Computed values

[r2SCAN] ZnTe in F-43m, cleavage on the (110) plane, cut between atomic planes 2.16 Å apart, with Zn and Te outermost on both sides: traction (at a rigid opening of 1.4 Å) = 4.66 GPa, traction (at a rigid opening of 1.9 Å) = 2.41 GPa, traction (at a rigid opening of 2.6 Å) = 0.90 GPa, traction (at a rigid opening of 3.6 Å) = 0.16 GPa
[r2SCAN] Ni3Si in Pm-3m, cleavage along the (100) plane, L1₂, split between a mixed Ni+Si plane and a pure Ni plane 1.73 Å apart (remark: r2SCAN probably overstates the clean faces' magnetism): traction (at a rigid opening of 0.15 Å) = 20.9 GPa, traction (at a rigid opening of 0.3 Å) = 32.7 GPa, traction (at a rigid opening of 0.45 Å) = 38.5 GPa, traction (at a rigid opening of 0.51 Å) = 38.9 GPa, traction (at a rigid opening of 0.6 Å) = 38.3 GPa, traction (at a rigid opening of 0.8 Å) = 35.2 GPa
[r2SCAN] Pd2Si in P-62m, cleavage along the (10-10) plane, Fe2P-type, cut at an interlayer spacing of 1.49 Å, Pd,Si termination opposite an Pd termination: traction (at a rigid opening of 1.4 Å) = 13.7 GPa, traction (at a rigid opening of 1.9 Å) = 7.50 GPa, traction (at a rigid opening of 2.6 Å) = 2.94 GPa, traction (at a rigid opening of 3.6 Å) = 0.64 GPa
[PBEsol] Fe in Im-3m, (100) cleavage through a layer of substitutional Sn on Fe sites, Γ_Sn = 3.22 nm⁻² (1 per 4 primitive 2D cells), cell charge q = 0, cleaved between atomic planes spaced by 1.39 Å: traction (at a rigid opening of 0.25 Å) = 23.8 GPa, traction (at a rigid opening of 0.45 Å) = 32.1 GPa, traction (at a rigid opening of 0.59 Å) = 33.6 GPa, traction (at a rigid opening of 0.65 Å) = 33.3 GPa, traction (at a rigid opening of 0.9 Å) = 27.7 GPa, traction (at a rigid opening of 1.4 Å) = 17.9 GPa
[r2SCAN] C in Fd-3m, (111) cleavage through a layer of interstitial H, Γ_H = 9.12 nm⁻² (1 per 2 primitive 2D cells), cell charge q = 0, cleaved between atomic planes spaced by 1.54 Å (remark: the guests' form in the crystal is probably only metastable): traction (at a rigid opening of 0.25 Å) = 38.2 GPa, traction (at a rigid opening of 0.4 Å) = 41.3 GPa, traction (at a rigid opening of 0.45 Å) = 41.2 GPa, traction (at a rigid opening of 0.65 Å) = 38.1 GPa, traction (at a rigid opening of 0.9 Å) = 24.7 GPa, traction (at a rigid opening of 1.4 Å) = 7.50 GPa
[r2SCAN] Cu in Fm-3m, (111) cleavage through a layer of substitutional Al on Cu sites, Γ_Al = 2.01 nm⁻² (1 per 9 primitive 2D cells), cell charge q = 0, cleaved between atomic planes spaced by 2.06 Å: traction (at a rigid opening of 0.25 Å) = 18.6 GPa, traction (at a rigid opening of 0.45 Å) = 22.0 GPa, traction (at a rigid opening of 0.65 Å) = 21.0 GPa, traction (at a rigid opening of 0.9 Å) = 17.5 GPa, traction (at a rigid opening of 1.4 Å) = 10.4 GPa, traction (at a rigid opening of 2.2 Å) = 3.85 GPa
[r2SCAN] Bi2O2Se in I4/mmm, cleavage on the (101) plane, anti-ThCr2Si2-type structure, cut between atomic planes 1.10 Å apart, with Bi outermost on both sides: traction (at a rigid opening of 1.4 Å) = 6.35 GPa, traction (at a rigid opening of 1.9 Å) = 3.82 GPa, traction (at a rigid opening of 2.6 Å) = 1.74 GPa, traction (at a rigid opening of 3.6 Å) = 0.53 GPa
[r2SCAN] MoSi2 in I4/mmm, (001) cleavage through a layer of interstitial H, C11b structure, H sheet of 2.44 nm⁻² or 1 per 4 primitive surface cells, uncharged cell, fracture plane between atomic layers spaced 1.33 Å, Si outermost on each face: traction (at a rigid opening of 0.25 Å) = 27.2 GPa, traction (at a rigid opening of 0.45 Å) = 34.3 GPa, traction (at a rigid opening of 0.57 Å) = 35.3 GPa, traction (at a rigid opening of 0.65 Å) = 35.0 GPa, traction (at a rigid opening of 0.9 Å) = 31.1 GPa, traction (at a rigid opening of 1.4 Å) = 16.9 GPa
[r2SCAN] HfO2 in P2_1/c, (-111) cleavage through a layer of interstitial H, baddeleyite (monoclinic), a < b < c, β = 100°, 4.57 H/nm² (2 per primitive surface cell), charge-neutral cell, cleaved between planes 0.67 Å apart, O-terminated on both faces: traction (at a rigid opening of 0.25 Å) = 23.3 GPa, traction (at a rigid opening of 0.39 Å) = 25.5 GPa, traction (at a rigid opening of 0.45 Å) = 25.4 GPa, traction (at a rigid opening of 0.65 Å) = 22.5 GPa, traction (at a rigid opening of 0.9 Å) = 17.2 GPa, traction (at a rigid opening of 1.4 Å) = 8.94 GPa
[r2SCAN] SiO2 in P3_121, cleavage along the (11-20) plane, α-quartz, corrugated cleavage surfaces interlocking by 1.05 Å, both O-terminated: traction (at a rigid opening of 1.05 Å) = 42.6 GPa, traction (at a rigid opening of 1.4 Å) = 29.2 GPa, traction (at a rigid opening of 1.9 Å) = 12.7 GPa, traction (at a rigid opening of 2.6 Å) = 2.72 GPa, traction (at a rigid opening of 3.6 Å) = 0.47 GPa
[r2SCAN] CuAl2 in I4/mcm, cleavage along the (100) plane, C16 structure, cut through one atomic plane with its atoms split between the two sides, Al-terminated on both sides (remark: this cut was chosen for its relaxed work, and a flat one may break fewer bonds): traction (at a rigid opening of 0.15 Å) = 8.98 GPa, traction (at a rigid opening of 0.3 Å) = 15.0 GPa, traction (at a rigid opening of 0.45 Å) = 18.1 GPa, traction (at a rigid opening of 0.6 Å) = 19.2 GPa, traction (at a rigid opening of 0.65 Å) = 19.3 GPa, traction (at a rigid opening of 0.8 Å) = 18.8 GPa
[r2SCAN] TaN in P-6m2, (10-10) cleavage through a layer of substitutional Cl on N sites, WC-type lattice, Cl density 2.95 nm⁻² or 1 in 4 primitive plane cells, charge-neutral cell, cut between atomic layers 1.70 Å apart, exposing N on one side and Ta on the other (remark: r2SCAN probably overstates the clean faces' magnetism): traction (at a rigid opening of 0.25 Å) = 41.3 GPa, traction (at a rigid opening of 0.45 Å) = 50.3 GPa, traction (at a rigid opening of 0.65 Å) = 46.8 GPa, traction (at a rigid opening of 0.9 Å) = 33.4 GPa, traction (at a rigid opening of 1.4 Å) = 3.70 GPa, traction (at a rigid opening of 2.2 Å) = 0.32 GPa
[r²SCAN+rVV10] GaSe in P6_3/mmc, cleavage along the (0001) plane, β-GaS prototype, separated between planes 3.31 Å apart, Se outermost on each cleaved face: traction (at a rigid opening of 1.4 Å) = 0.83 GPa, traction (at a rigid opening of 1.9 Å) = 0.56 GPa, traction (at a rigid opening of 2.6 Å) = 0.30 GPa, traction (at a rigid opening of 3.6 Å) = 0.14 GPa
[r2SCAN] AlN in P63mc, cleavage through a sheet of Si on N sites in the (10-10) plane, wurtzite structure, 1.62 Si per nm² or 1 per 4 primitive cells of the plane, neutral cell, cut between atomic planes 1.79 Å apart, with Al and N outermost on both sides: traction (at a rigid opening of 0.25 Å) = 34.2 GPa, traction (at a rigid opening of 0.45 Å) = 39.8 GPa, traction (at a rigid opening of 0.65 Å) = 37.5 GPa, traction (at a rigid opening of 0.9 Å) = 30.6 GPa, traction (at a rigid opening of 1.4 Å) = 16.2 GPa, traction (at a rigid opening of 2.2 Å) = 4.91 GPa
[r2SCAN] BeSe in F-43m, cleavage along the (111) plane, cleavage between adjacent Be and Se planes spaced 2.24 Å apart: traction (at a rigid opening of 0.15 Å) = 10.1 GPa, traction (at a rigid opening of 0.3 Å) = 15.4 GPa, traction (at a rigid opening of 0.45 Å) = 17.9 GPa, traction (at a rigid opening of 0.6 Å) = 18.7 GPa, traction (at a rigid opening of 0.65 Å) = 18.8 GPa, traction (at a rigid opening of 0.8 Å) = 18.5 GPa
[r2SCAN] Rh in Fm-3m, (111) cleavage through a layer of substitutional Ni on Rh sites, Γ_Ni = 4.0 nm⁻² (1 per 4 primitive 2D cells), cell charge q = 0, cleaved between atomic planes spaced by 2.19 Å (remark: r2SCAN probably overstates the clean faces' magnetism): traction (at a rigid opening of 0.25 Å) = 28.4 GPa, traction (at a rigid opening of 0.45 Å) = 33.4 GPa, traction (at a rigid opening of 0.65 Å) = 31.7 GPa, traction (at a rigid opening of 0.9 Å) = 25.9 GPa, traction (at a rigid opening of 1.4 Å) = 14.6 GPa, traction (at a rigid opening of 2.2 Å) = 4.88 GPa